First-principles data

[r2SCAN+rVV10] unsupported (-111) nanosheet comprising 6 cationic layers of m-HfO2 (P21/c), with 2 H2O taken up on each face, doped with 2 Y for Hf and 1 O vacancy per 44 Å² cell, dopants in the outermost cation layer (remark: not checked against measurements; includes a lasting rearrangement of the host): average effective coordination number of Y = 6.25, mean Y bond distance = 2.280 Å, mean QTAIM charge of Y = 2.25 e, minimum distance between yttrium atoms = 3.58 Å, smallest separation between yttrium and a vacant oxygen site = 3.63 Å, avg. bond-vector change (far from dopants) = 0.00 Å